Crystal  Case  Method  Remark  Result
bare Cu(110)  one impact of a neutral 25 eV Ar atom, incident along the normal, on a line that passes 1.25 Å from Cu at the top and 1.01 Å from Cu 1.1 Å below the top, slab at 0 K  r2SCAN molecular dynamics  one trajectory, not a mean  kinetic energy of the atoms that stay (at the run's end, after 205 fs) 6.96 eV; gain in potential energy (at the run's end, after 205 fs) 9.04 eV; energy carried off by the damping that stands for the surrounding solid (at the run's end, after 205 fs) 6.01 eV
initially bare Si(100), with buckled dimers (p(2×2)), after adding 10.2 Cl per nm²  one impact of a neutral 35 eV Ar atom, incident along the normal, on a line that passes 1.55 Å from Cl 0.7 Å below the top and 1.81 Å from Cl 1.9 Å below the top, slab at 0 K  r2SCAN molecular dynamics  one trajectory, not a mean  kinetic energy of the atoms that stay (at the run's end, after 702 fs) 6.06 eV; gain in potential energy (at the run's end, after 702 fs) 10.39 eV; energy carried off by the damping that stands for the surrounding solid (at the run's end, after 702 fs) 17.02 eV
GaN(0001), with three Cl for every four top Ga atoms  one impact of a neutral 5 eV H atom, incident along the normal, aimed at a point 0.1 Å from the highest Ga atom, on a line that passes 1.78 Å from Cl 1.8 Å above the top and 1.85 Å from Cl 1.8 Å above the top, slab at 0 K  r2SCAN molecular dynamics  one trajectory, not a mean  kinetic energy of the atoms that stay (at the run's end, after 88 fs) 0.08 eV; gain in potential energy (at the run's end, after 88 fs) 0.30 eV; energy carried off by the damping that stands for the surrounding solid (at the run's end, after 88 fs) 0.00 eV
a-Si3N4 with F and NH (rearranged structure)  one impact of a neutral 5 eV H atom, perpendicular incidence, path 1.77 Å from H lying 0.7 Å above the top and 1.30 Å from N lying at the top itself, slab temperature 0 K  r2SCAN molecular dynamics  the error in the total energy is over a tenth of the energy lost; one trajectory, not a mean; a learned potential made the glass  kinetic energy of the atoms that stay (at the run's end, after 99 fs) 0.29 eV; gain in potential energy (at the run's end, after 99 fs) 0.29 eV; energy carried off by the damping that stands for the surrounding solid (at the run's end, after 99 fs) 0.02 eV
rearranged amorphous Al2O3 with F  one impact of a neutral 35 eV Ar atom, normal incidence, impact parameter 1.32 Å to F (0.7 Å above the top) and 1.45 Å to Al (0.5 Å below the top), slab at 0 K  r2SCAN molecular dynamics  one trajectory, not a mean; a learned potential made the glass  kinetic energy of the atoms that stay (at the run's end, after 232 fs) 11.32 eV; gain in potential energy (at the run's end, after 232 fs) 11.97 eV; energy carried off by the damping that stands for the surrounding solid (at the run's end, after 232 fs) 8.84 eV